β-Si3N4(0001) with 6.0 NH2 and 6.0 NH per nm², etch step (*N)2(*NH)SiF + HCl(g) + NH3(g) → (*N)2SiClF···*NH2 + NH3(g) (HCl adding across the Si-N back bond (to *NH), with NH3 as the proton's relay), 1.50 nm² cell; HSE06-D3(BJ)//r2SCAN+rVV10 with a ωB97M-V cluster correction (remark: not checked against measurements; a proton is already shared or passed in the adsorbed state); ΔE_ads of the co-adsorbed reactant pair (negative if favorable) -1.60 eV
α-cristobalite SiO2(101) with 4.9 Q3 silanols (single Si-OH) per nm², reaction O-Sb(OEt)2* + H2O + H2O → O-Sb(OH)(OEt)* + EtOH + H2O (co-reactant's ligand exchange; following O-H* + Sb(OEt)3 → O-Sb(OEt)2* + EtOH; the grafted Sb is bonded to one O of the surface), 1.63 nm² cell; RPBE//r2SCAN+rVV10 (remark: not checked against measurements); E_ads of both co-adsorbed molecules before reaction (negative if bound) -0.64 eV; reaction energy from separated reactants to separated products -0.07 eV; energy of the separated products relative to the separated reactants, at the best site found -0.16 eV; reaction energy to the adsorbed product state, referenced to the separated reactants, before desorption 0.27 eV; total desorption energy of the two gaseous products -0.34 eV